With LDA, we obtain for TiSrF6 (Fm-3m) a calculated energy band gap of 4.81 eV.
When TeO2 (α, P41212) is measured, the optical gap is 3.75 eV. With LMBJ, we obtain for TeO2 (C2) a calculated energy band gap of 4.15 eV.